First-principles data

Compound	Case	Functional	Remark	⁷¹Ga quadrupolar coupling constant C_Q [MHz]	EFG tensor asymmetry
amorphous In-Ga oxide (In:Ga = 1:2)	Ga atom (bonded to 5 O; 3.40 Å from the defect) at an O vacancy (charge 0; the missing O was bonded to 2 In and 1 Ga; nearest metals Ga at 1.6 Å, In at 1.7 Å, In at 2.7 Å, In at 2.9 Å and Ga at 3.4 Å)	r²SCAN	such values missed their lab check; a learned potential made the glass	16.6	0.62